Calculated properties

crystal  symmetry  system  functional  remark  result  experiment
InS  R3m, #160  free-standing 2D crystal, 2 layers  revPBE+D3(BJ)  -  CBM depth below vacuum 4.8 eV  -
MgCdZnTe3  P3m1  -  PBE  -  mean atomic volume 33 A^3/atom  -
WPtNi  Imm2  -  PBEsol  -  formation energy from the elements -0.3 eV per atom  -
Pt3Cu(1 1 0) slab  Pmmm, #47  6.8 Å film  PBE  -  work function Φ 5.6 eV  -
CoCu2  -  (0001)-oriented film, about 13 Å thick ({111} on the underlying cubic axes), with Au for the outermost Cu  rVV10  -  work function Φ 5.3 eV  -
NiIn2(1 0 1) slab  I4/mcm, #140  4.2 Å film  PET-OMat-S (machine-learned potential)  -  surface formation energy 0.7 J m-2  -
MnBi2Te4  R-3m  sheet, 1 layer  TPSS  -  CBM depth below vacuum 4.0 eV  -
RhCoAl2  P4/mmm  neutral Co vacancy, 32-atom cell  PBE  -  density of states N(E) averaged over approximately EF ± 0.4 eV 0.349 states/eV per atom; degree of spin polarisation around EF 0.80 %; M_tot per cell 0.227 μ_B; max. atomic spin moment ms 0.062 μ_B  -
MgCdZn2S4(11-20) slab  P3m1, #156  7.8 Å film  HSE06@PBE  -  CBM depth below vacuum 3.4 eV  -
HfZr3Si4S4  I4mm  -  PBE  -  mean atomic volume 17 A^3/atom  -
Ti2Te2P  R-3m, #166  free-standing 2D crystal, 1 layer  LDA  doubtful: it includes the strain energy of another functional's geometry  formation energy from the elements -0.9 eV per atom  -
wurtzite AlN  P63mc  (10-10) surface, 5.4 Å film  PBE  -  CBM depth below vacuum 3.1 eV  AlN (P63mc): electron affinity = 1.9 eV
rock-salt SrO(1 1 0) slab  -  5.4 Å film  HSE06  -  ionisation energy 3.6 eV  -
In2CS  R3m  neutral C vacancy, 28-atom cell, from the pure elements  PBE  -  formation energy -0.8 eV  -
LiCuPO4  P-1, #2  -  mBJ  -  max. atomic spin moment ms 0.835 μ_B  -
AlB5N6  Cm, #8  neutral N vacancy defect (VN) (site 6 of 6), 36-atom cell, from the pure elements  PET-OMat-S (machine-learned potential)  doubtful: it includes the strain energy of another functional's geometry  formation energy 5.8 eV  -